Relaxed structures from a DFT study of F on O's site next to Hf on Al's site in Al2O3 (R-3c)

They can include metastable forms and reference structures, such as a clean host or a free molecule. Learned potentials proposed many of the starting structures, and made any amorphous part.

A periodic cell (Al75FHfO113, charge -1, net moment 1 μB), relaxed in r2SCAN:
190
Lattice="4.7594 10.9914 -4.332 7.1392 -9.6175 -4.332 -11.8986 -1.3739 -4.332" pbc="T T T"
O -0.726 -1.486 -11.916
O 1.641 0.098 -11.921
O -0.924 1.363 -11.916
Al -0.005 -0.002 -11.074
Al 0.007 -2.74 -10.59
Al -2.381 1.369 -10.581
Al 2.368 1.369 -10.59
O 0.942 -4.094 -9.771
O 3.12 -2.83 -9.763
O 0.723 -1.239 -9.768
O 3.301 0.006 -9.753
O 0.72 1.266 -9.751
O -1.615 -5.379 -9.725
O -3.822 -4.124 -9.742
O -1.64 -2.852 -9.743
O -4.027 -1.266 -9.739
O 5.493 -1.258 -9.745
O -1.463 0.001 -9.74
O -4.031 1.253 -9.739
O 5.473 1.27 -9.744
O 3.078 2.849 -9.725
O -1.652 2.858 -9.741
O -3.839 4.122 -9.745
O 0.893 4.118 -9.749
O -1.653 5.384 -9.748
Al -4.747 -5.495 -8.899
Al -2.377 -1.376 -8.898
Al 7.147 -1.37 -8.901
Al 2.369 -1.347 -8.917
Al -4.756 2.744 -8.904
Al -0.011 2.745 -8.905
Al 4.727 2.742 -8.873
Al -2.385 6.869 -8.913
Al 0.103 -5.521 -8.829
Al 2.411 -4.079 -8.461
Al -4.775 -8.252 -8.427
Al -2.365 -4.132 -8.421
Al -4.759 -0.004 -8.422
Al -0.001 0.006 -8.424
Al 4.765 0.003 -8.424
Al 9.524 -0.002 -8.418
Al -2.38 4.124 -8.426
Al 2.363 4.13 -8.412
Al -4.758 8.239 -8.432
O 4.208 -4.18 -7.683
O -0.952 -9.64 -7.589
O -3.147 -8.385 -7.575
O -5.499 -6.762 -7.585
O -0.86 -6.834 -7.588
O -3.322 -5.492 -7.573
O -5.494 -4.23 -7.581
O -3.114 -2.634 -7.584
O 6.449 -2.618 -7.58
O 1.608 -2.514 -7.645
O -5.682 -1.381 -7.588
O -0.934 -1.356 -7.574
O 3.846 -1.357 -7.583
O 8.615 -1.371 -7.571
O -3.116 -0.105 -7.57
O 1.653 -0.062 -7.592
O 6.418 -0.106 -7.583
O -5.482 1.479 -7.59
O -0.729 1.487 -7.586
O 4.031 1.484 -7.575
O 8.798 1.465 -7.561
O -3.3 2.744 -7.59
O 1.45 2.757 -7.575
O -5.486 4.01 -7.585
O -0.728 4.015 -7.586
O -7.859 5.611 -7.583
O -3.103 5.62 -7.599
O 1.636 5.615 -7.575
O -5.676 6.874 -7.596
O -0.921 6.875 -7.587
O -3.107 8.137 -7.588
O -0.756 -4.2 -7.541
O 6.208 2.74 -7.549
O 3.999 4.007 -7.547
O 8.799 3.976 -7.535
Hf 2.189 -6.626 -6.916
F 2.19 -4.522 -6.767
Al 4.789 -2.731 -6.757
Al -7.134 1.358 -6.759
Al -4.753 5.503 -6.757
Al -7.148 -6.873 -6.743
Al -2.446 -6.9 -6.735
Al -4.763 -2.748 -6.745
Al -0.005 -2.722 -6.723
Al 9.543 -2.748 -6.725
Al -2.376 1.386 -6.743
Al 2.381 1.387 -6.738
Al 7.144 1.37 -6.733
Al 0.001 5.501 -6.74
Al 4.758 5.495 -6.738
Al -2.384 9.62 -6.743
Al -4.775 -5.488 -6.257
Al 4.835 -5.489 -6.259
Al -7.149 -1.387 -6.27
Al -2.394 -1.362 -6.254
Al 2.378 -1.361 -6.278
Al 7.159 -1.375 -6.254
Al -4.765 2.762 -6.253
Al 0.014 2.756 -6.262
Al -2.369 6.878 -6.265
Al 7.139 6.869 -6.276
Al 2.375 -9.611 -6.239
Al -0.128 -5.478 -6.238
Al 4.765 2.748 -6.242
Al -9.495 2.761 -6.237
Al 2.385 6.871 -6.245
O -6.439 2.589 -5.461
O -3.966 4.262 -5.487
O 3.093 -8.192 -5.354
O 5.707 -6.885 -5.416
O -1.722 -5.605 -5.395
O 7.888 -5.611 -5.4
O -8.794 -4.01 -5.419
O -4.045 -4.003 -5.413
O 5.513 -3.998 -5.414
O -6.226 -2.752 -5.422
O -1.498 -2.715 -5.394
O 3.312 -2.73 -5.416
O -8.799 -1.495 -5.425
O -4.045 -1.478 -5.417
O 0.726 -1.47 -5.419
O 5.502 -1.482 -5.422
O -6.429 0.083 -5.439
O -1.656 0.122 -5.413
O 3.109 0.112 -5.421
O -8.621 1.341 -5.432
O -3.846 1.392 -5.397
O 0.925 1.38 -5.414
O 5.681 1.366 -5.411
O -1.627 2.64 -5.441
O 3.113 2.632 -5.411
O 0.751 4.238 -5.418
O 5.49 4.232 -5.407
O -1.412 5.509 -5.449
O 3.304 5.496 -5.403
O 0.746 6.768 -5.406
O 5.489 6.759 -5.416
O 3.109 8.36 -5.411
O 0.922 9.612 -5.414
O 0.828 -6.83 -5.291
O 0.605 -3.986 -5.311
O 3.26 -5.672 -5.24
Al 4.749 -8.251 -4.569
Al -2.403 -4.1 -4.558
Al 2.364 -4.133 -4.621
Al -9.543 -0.022 -4.577
Al -4.787 -0.008 -4.581
Al 0.003 0.004 -4.578
Al 4.76 -0.007 -4.582
Al -2.324 4.149 -4.602
Al 2.391 4.117 -4.563
Al 4.762 8.243 -4.576
Al 2.396 -6.899 -4.068
Al 4.753 -2.754 -4.096
Al -4.771 -2.746 -4.092
Al -0.021 -2.747 -4.066
Al -7.218 1.354 -4.125
Al -2.362 1.382 -4.098
Al 2.382 1.369 -4.094
Al 0.037 5.509 -4.085
Al 4.762 5.496 -4.088
O 4.029 -1.264 -3.255
O 1.459 -0.004 -3.255
O -5.579 1.173 -3.29
O -0.716 1.259 -3.255
O 4.03 1.253 -3.263
O -2.969 2.921 -3.301
O 1.67 2.854 -3.25
O 3.843 4.116 -3.253
O 1.653 -5.388 -3.236
O -0.95 -4.118 -3.218
O 3.841 -4.106 -3.231
O 1.646 -2.854 -3.248
O -3.123 -2.849 -3.244
O -5.492 -1.281 -3.243
O -0.74 -1.256 -3.244
O -3.315 0.022 -3.246
O -0.832 4.13 -3.243
O 1.678 5.39 -3.237
Al -2.394 -1.365 -2.404
Al 2.375 -1.38 -2.415
Al 0.034 2.74 -2.412
Al -0.007 -0.006 -1.93
O 0.916 -1.376 -1.091
O -1.653 -0.113 -1.084
O 0.728 1.472 -1.093
